* ordered Hf0.8Zr0.2C [I4/mmm], (110) facet, t_film = 4.6 Å: GGA-PBEsol workfunction 3.12 eV
* intermetallic MgNi2In4 [R-3m], (10-11) facet, t_film = 11.1 Å: GGA-PBEsol workfunction 3.94 eV
* intermetallic Ti2PtNi2, thin film exposing the (100) face, roughly 10 angstroms thick, using the ordered phase's crystallographic axes: GGA-PBEsol workfunction 3.99 eV
* scandium oxide (Sc3O) [P6322], (11-20) facet, t_film = 8.4 Å: r2SCAN meta-GGA workfunction 2.99 eV
* niobium rhenium selenide (Nb3ReSe8), neutral selenium-site vacancy (site 3 of 4) in a sheet, supercell of 36 atoms: GGA-PBEsol (remark: doubtful: the result may have an error that comes from the set-up or the analysis) workfunction 5.12 eV
* rubidium superoxide, thin film exposing the (100) face, approximately 10 Å thick, with Ba on the outermost Rb sites: PBEsol+D3(BJ) (remark: doubtful) workfunction 3.58 eV
* hafnium palladium copper silicide (HfPdCuSi2) [I-4m2], (100) facet, t_film = 3.8 Å: r2SCAN meta-GGA workfunction 4.25 eV
* NbNi3 [R-3m], (0001) surface, 6.4 Å film: r2SCAN meta-GGA workfunction 4.87 eV